At the r2SCAN shifted to the HSE06 gap with spin–orbit coupling level, Mg2AtBr3 (P-3m1, No. 164) shows a no(589 nm) of 2.01 and a refractive index at 589 nm for light polarized along c of 1.99.